an O vacancy near the interface of HfO2/SiO2 on Si(001) (model 2), 4.6 Å into the amorphous HfO2 from interface 3, the second interface of SiO2 with HfO2, at a site bonded to 3 Hf / hybrid DFT (HSE06) (remark: one site in one model; one charge is only metastable; the glass itself may hold the carrier; not converged with the cell's size; a lower structure may be missing; this method missed its lab check; includes rebonding) / mass-weighted displacement ΔQ between charge states +2 and +1: 20.5 amu^½ Å
α-Al2O3 (space group R-3c), Ta-on-Al substitution, total spin moment of 1 μB in the +1 charge state and 2 μB in the 0 charge state / DFT (r2SCAN) / mass-weighted displacement ΔQ between charge states +1 and 0: 1.24 amu^½ Å / maximum atomic displacement between charge states +1 and 0: 0.11 Å
alpha-GaN, P-Ca pair (P(N)–Ca(Ga)), net spin moment: 1 μB for charge +2, 0 μB for charge +1, metastable defect configuration for charge +1 / hybrid DFT (HSE06) (remark: it has rearranged away from the named sites; one charge is never the lowest (negative U)) / mass-weighted displacement ΔQ between charge states +2 and +1: 2.77 amu^½ Å / maximum atomic displacement between charge states +2 and +1: 0.20 Å
beta-Ga2O3 (space group C2/m), vacancy-N pair (Va(O)–N(O)), 4-fold Ga-coordinated O site (mean distance 2.01 Å) and 3-fold Ga-coordinated O site (mean distance 1.87 Å), total magnetic moment 1 μB for q = 0 and 0 μB for q = -1, metastable configuration for q = 0 / DD-r2SCAN (remark: one charge is never the lowest (negative U)) / mass-weighted displacement ΔQ between charge states 0 and -1: 3.47 amu^½ Å / maximum atomic displacement between charge states 0 and -1: 0.26 Å
wurtzite AlN (space group P63mc), vacancy-Ca pair (Va(N)–Ca(Al)), total spin moment of 0 μB in the +2 charge state and 1 μB in the +1 charge state / DD-r2SCAN / mass-weighted displacement ΔQ between charge states +2 and +1: 2.60 amu^½ Å / maximum atomic displacement between charge states +2 and +1: 0.30 Å
β-Si3N4, interstitial Ta, net spin moment: 1 μB for charge 0, 0 μB for charge -1, metastable defect configuration for charge -1 / hybrid DFT (HSE06) (remark: one charge is never the lowest (negative U)) / mass-weighted displacement ΔQ between charge states 0 and -1: 0.76 amu^½ Å / maximum atomic displacement between charge states 0 and -1: 0.05 Å
4H-SiC, interstitial H complexed with a vanadium-on-Si substitution, quasi-cubic Si site, spin moment 0 μB in charge state +2 and 1 μB in charge state +1 / DFT (r2SCAN) / mass-weighted displacement ΔQ between charge states +2 and +1: 1.41 amu^½ Å / maximum atomic displacement between charge states +2 and +1: 0.32 Å
baddeleyite-type HfO2, H-vacancy pair (H(i)–Va(Hf)), net spin moment: 0 μB for charge +1, 1 μB for charge 0, metastable defect configuration for charge 0 / HISS / mass-weighted displacement ΔQ between charge states +1 and 0: 5.42 amu^½ Å / maximum atomic displacement between charge states +1 and 0: 0.79 Å
α-quartz SiO2 (space group P3221), P on Si's site next to a vacancy of Si, net spin 1 μB at charge 0 and 0 μB at charge -1, in a metastable form at charge 0 / HISS / mass-weighted displacement ΔQ between charge states 0 and -1: 2.06 amu^½ Å / maximum atomic displacement between charge states 0 and -1: 0.17 Å
diamond cubic Si (space group Fd-3m), O-Pt pair (O(i)–Pt(Si)), total spin moment of 1 μB in the +1 charge state and 0 μB in the 0 charge state / DFT (r2SCAN) (remark: one charge would lose its carrier to a band) / mass-weighted displacement ΔQ between charge states +1 and 0: 1.50 amu^½ Å / maximum atomic displacement between charge states +1 and 0: 0.09 Å
HfZrO4 (space group Pc), Ti-on-Hf substitution, total spin moment of 1 μB in the +1 charge state and 0 μB in the 0 charge state / hybrid DFT (HSE06) (remark: the same atoms are lower as another defect) / mass-weighted displacement ΔQ between charge states +1 and 0: 3.02 amu^½ Å / maximum atomic displacement between charge states +1 and 0: 0.24 Å
Ga_Hf near the a-HfO2/a-InGaZn4O7 interface, 2.1 Å deep in the a-HfO2 layer measured from interface 2, bonded to 8 O / hybrid DFT (HSE06) (remark: one site in one model; involves a charge at which the stack's own anions bond to each other; this method missed its lab check; includes rebonding) / mass-weighted displacement ΔQ between charge states +1 and -1: 16.7 amu^½ Å
Zr_Al near the a-ZrO2/a-Al2O3 interface, 0.8 Å deep in the a-Al2O3 layer measured from interface 1, bonded to 5 O / hybrid DFT (HSE06) (remark: one site in one model; the glass itself may hold the carrier; includes a wider rearrangement of the stack; not converged with the cell's size; this method missed its lab check; includes rebonding) / mass-weighted displacement ΔQ between charge states 0 and -1: 11.6 amu^½ Å
HfSiO4 (space group I41/amd), Sb on Hf's site, net spin 0 μB at charge -3 and 1 μB at charge -4 / HISS (remark: one charge is never the lowest (negative U)) / mass-weighted displacement ΔQ between charge states -3 and -4: 3.90 amu^½ Å / maximum atomic displacement between charge states -3 and -4: 0.29 Å
monoclinic ZrO2 (space group P21/c), Se-on-O substitution, at the O site with 4 Zr neighbors (average distance 2.21 Å), spin moment 0 μB in the +6 charge state and 1 μB in the +5 charge state, with the +6 charge state in a metastable structure / HISS (remark: it has rearranged away from the named sites; one charge is never the lowest (negative U); an unsure charge correction) / mass-weighted displacement ΔQ between charge states +6 and +5: 9.10 amu^½ Å / maximum atomic displacement between charge states +6 and +5: 0.74 Å
rutile GeO2, Cd-on-Ge substitution, total spin moment of 2 μB in the 0 charge state and 1 μB in the -1 charge state / HISS / mass-weighted displacement ΔQ between charge states 0 and -1: 0.95 amu^½ Å / maximum atomic displacement between charge states 0 and -1: 0.08 Å
regular Ge-Ge bond near the nitrogen-incorporated GeO2/Ge(001) interface, 1.1 Å into the Ge from interface 2, at a site bonded to 3 Ge + 1 N / hybrid DFT (HSE06) (remark: one site in one model; one charge is only metastable; its rebonding leaves an atom further out short of a bond; this method missed its lab check; includes rebonding) / mass-weighted displacement ΔQ between charge states +1 and 0: 14.5 amu^½ Å
wurtzite BeO (space group P63mc), vacancy of O, net spin 0 μB at charge -2 and 1 μB at charge -3 / HISS (remark: one charge is never the lowest (negative U)) / mass-weighted displacement ΔQ between charge states -2 and -3: 2.63 amu^½ Å / maximum atomic displacement between charge states -2 and -3: 0.63 Å
3C-GaP, Sn-on-P substitution, total spin moment of 1 μB in the 0 charge state and 0 μB in the -1 charge state / DD-r2SCAN / mass-weighted displacement ΔQ between charge states 0 and -1: 1.87 amu^½ Å / maximum atomic displacement between charge states 0 and -1: 0.10 Å